Computed values

Calculations on Ra4SrO5 (I4/m, No. 87) with SOGGA (remark: doubtful) yield a conduction-band effective mass of 0.51 m0.

Calculations on CuAgSi2N2O2 (Pm, No. 6) with HSE06 yield a conduction-band effective mass of 0.41 m0.